{"compound": "amorphous InGaZnO4 of low density (5.53 g/cm³)", "system": "Zn atom (bonded to 4 O; 3.97 Å from the defect) at an O vacancy (charge 0; the missing O was bonded to 1 Ga and 2 Zn; nearest metals Zn at 1.7 Å, Ga at 1.9 Å, Zn at 2.5 Å, Zn at 3.3 Å and Ga at 3.8 Å)", "method": "r2SCAN", "remark": "such values missed their lab check; a learned potential made the glass; it may ionize in a larger cell", "⁶⁷Zn quadrupole coupling C_Q (eQV_zz/h) [MHz]": -20.8, "quadrupole asymmetry parameter η": 0.16}